Formula  Space group  Functional  Result
BaAl2S4  I422  PBEsol  modulus of rigidity (Hill average) 21.10 GPa; Young's modulus E in the Hill approximation 53.05 GPa; C11 58.90 GPa; C12 18.72 GPa; C13 18.94 GPa
SnSeO5  C2/c  MACE-MPA-0 (machine-learned potential)  modulus of rigidity (Hill average) 25.76 GPa; Young's modulus E in the Hill approximation 66.41 GPa; highest Γ-point phonon frequency of the simulation cell 835.4 cm⁻¹; Poisson's ratio (Hill) 0.289; longitudinal acoustic velocity (polycrystalline average) 4.478 km/s; polycrystalline transverse sound velocity 2.441 km/s
RbCdInBr6  P312  PBEsol  modulus of rigidity (Hill average) 5.04 GPa; Young's modulus E in the Hill approximation 13.43 GPa; C11 28.50 GPa; C12 15.05 GPa; C13 9.85 GPa; C33 11.81 GPa
PbCdOCl2  P2_1/c  SevenNet-0 (machine-learned potential)  modulus of rigidity (Hill average) 9.97 GPa; Young's modulus E in the Hill approximation 25.93 GPa; Poisson's ratio (Hill) 0.300; longitudinal acoustic velocity (polycrystalline average) 2.507 km/s; polycrystalline transverse sound velocity 1.339 km/s; ΘD (elastic) 153.8 K
Hf5Ti3C8  C2/m  PET-OMat-S (machine-learned potential)  modulus of rigidity (Hill average) 137.2 GPa; Young's modulus E in the Hill approximation 339.5 GPa; highest Γ-point phonon frequency of the simulation cell 685.5 cm⁻¹; Poisson's ratio (Hill) 0.237; longitudinal acoustic velocity (polycrystalline average) 6.469 km/s; polycrystalline transverse sound velocity 3.799 km/s
Ti2CoNiSi2  Pmc2_1  PET-OMat-S (machine-learned potential)  modulus of rigidity (Hill average) 92.25 GPa; Young's modulus E in the Hill approximation 234.2 GPa; highest Γ-point phonon frequency of the simulation cell 425.9 cm⁻¹; enthalpy of mixing ΔH_mix from the Pnma end members TiCoSi and TiNiSi 5.927 meV/atom; Poisson's ratio (Hill) 0.270; longitudinal acoustic velocity (polycrystalline average) 7.169 km/s
LiTaCoGa  F-43m  MACE-MPA-0 (machine-learned potential)  modulus of rigidity (Hill average) 93.42 GPa; Young's modulus E in the Hill approximation 238.1 GPa; C11 263.8 GPa; C12 132.1 GPa; C44 118.1 GPa; Poisson's ratio (Hill) 0.275
V4CrMn  P4/mmm  MACE-MPA-0 (machine-learned potential)  modulus of rigidity (Hill average) 89.72 GPa; Young's modulus E in the Hill approximation 237.9 GPa; C11 403.6 GPa; C12 150.6 GPa; C13 144.2 GPa; C33 368.7 GPa
Sr3AsSb  Pmmn  PET-OMAD-S+D3(BJ) (machine-learned potential)  modulus of rigidity (Hill average) 22.95 GPa; Young's modulus E in the Hill approximation 57.27 GPa; Poisson's ratio (Hill) 0.248; longitudinal acoustic velocity (polycrystalline average) 3.829 km/s; polycrystalline transverse sound velocity 2.217 km/s; ΘD (elastic) 229.1 K
MgZnGa2Al2O8  Imm2  SevenNet-0 (machine-learned potential)  modulus of rigidity (Hill average) 76.39 GPa; Young's modulus E in the Hill approximation 199.7 GPa; highest Γ-point phonon frequency of the simulation cell 694.3 cm⁻¹; Poisson's ratio (Hill) 0.307; longitudinal acoustic velocity (polycrystalline average) 7.593 km/s; polycrystalline transverse sound velocity 4.008 km/s
Ru3Pt2Ni  P3m1  SevenNet-l3i5 (machine-learned potential)  modulus of rigidity (Hill average) 68.38 GPa; Young's modulus E in the Hill approximation 189.0 GPa; C11 362.7 GPa; C12 229.7 GPa; C13 205.9 GPa; C33 402.5 GPa
MgAg5Ga6  C2/m  PET-OMAD-S (machine-learned potential)  modulus of rigidity (Hill average) 18.19 GPa; Young's modulus E in the Hill approximation 50.58 GPa; Poisson's ratio (Hill) 0.391; longitudinal acoustic velocity (polycrystalline average) 3.531 km/s; polycrystalline transverse sound velocity 1.496 km/s; ΘD (elastic) 196.9 K
TiSnS4  P2_1/c  PET-OMAD-S (machine-learned potential)  modulus of rigidity (Hill average) 36.47 GPa; Young's modulus E in the Hill approximation 95.87 GPa; Poisson's ratio (Hill) 0.314; longitudinal acoustic velocity (polycrystalline average) 5.586 km/s; polycrystalline transverse sound velocity 2.907 km/s; ΘD (elastic) 363.6 K
WPt12Cu3  P4/mmm  MACE-MPA-0 (machine-learned potential)  modulus of rigidity (Hill average) 82.60 GPa; Young's modulus E in the Hill approximation 221.3 GPa; C11 313.3 GPa; C12 183.8 GPa; C13 193.6 GPa; C33 301.8 GPa
Ta4IrRuAl6  P-3m1  MACE-MPA-0 (machine-learned potential)  modulus of rigidity (Hill average) 85.87 GPa; Young's modulus E in the Hill approximation 223.4 GPa; highest Γ-point phonon frequency of the simulation cell 446.0 cm⁻¹; enthalpy of mixing ΔH_mix from the P63/mmc end members Ta2RuAl3 and Ta2IrAl3 0.400 meV/atom; Poisson's ratio (Hill) 0.301; longitudinal acoustic velocity (polycrystalline average) 5.363 km/s
Y6BSe3S2  C2/m  MACE-MPA-0 (machine-learned potential)  modulus of rigidity (Hill average) 47.50 GPa; Young's modulus E in the Hill approximation 117.2 GPa; Poisson's ratio (Hill) 0.233; longitudinal acoustic velocity (polycrystalline average) 5.120 km/s; polycrystalline transverse sound velocity 3.020 km/s; ΘD (elastic) 353.1 K